Calculated properties

PBEsol run on AgInTe₂ (silver indium ditelluride) (P4̄m2, tetragonal) finished: softest optical mode frequency at q = 0 (negative if unstable) = 31.32 cm⁻¹
GFN1-xTB (tight binding) run on zinc-blende copper monochloride (F4̄3m, cubic), uniaxial strain ∥ [110]: +4.5%, transverse dimensions constant finished: softest optical mode frequency at q = 0 (negative if unstable) = 202.0 cm⁻¹
MACE-MPA-0 (machine-learned potential) run on ZnSnO₃ (zinc tin trioxide) (R32, rhombohedral) finished: softest optical mode frequency at q = 0 (negative if unstable) = 85.55 cm⁻¹
r2SCAN run on GaAl₂InO₆ (R3, rhombohedral), +3% (0001) biaxial strain finished: softest optical mode frequency at q = 0 (negative if unstable) = 155.4 cm⁻¹, average ε∞ = 3.797, directionally averaged long-wavelength refractive index = 1.948, birefringence n∥ − n⊥ relative to the optic axis = -0.068
PET-OMat-S (machine-learned potential) run on GeAs2S2Te2 (I-4m2) finished: softest optical mode frequency at q = 0 (negative if unstable) = -223.5 cm⁻¹
r2SCAN run on L10 GaTi, +2.4% (001) biaxial strain finished: softest optical mode frequency at q = 0 (negative if unstable) = 202.5 cm⁻¹
PBE run on germanium-III, uniaxial strain ∥ [110]: +2.4%, transverse dimensions constant finished: softest optical mode frequency at q = 0 (negative if unstable) = 50.20 cm⁻¹
LDA run on HfSSe, free-standing 2D crystal, +1.6% uniaxial strain along the shortest lattice vector finished: softest optical mode frequency at q = 0 (negative if unstable) = 51.84 cm⁻¹
PBE run on CoScLiH₅ (P4/nmm, tetragonal) finished: softest optical mode frequency at q = 0 (negative if unstable) = 132.7 cm⁻¹
SevenNet-l3i5 (machine-learned potential) run on rhombohedral tetraaluminium tricarbide, +3.6% (112̄0) biaxial strain finished: softest optical mode frequency at q = 0 (negative if unstable) = 167.3 cm⁻¹
SevenNet-l3i5 (machine-learned potential) run on Y₂NBr₃ (Ibam, orthorhombic) finished: softest optical mode frequency at q = 0 (negative if unstable) = -44.35 cm⁻¹
PBE run on LiAlCl₄ (lithium aluminium chloride), free-standing 2D crystal, constrained to the LiGaCl₄ lattice finished: softest optical mode frequency at q = 0 (negative if unstable) = 101.1 cm⁻¹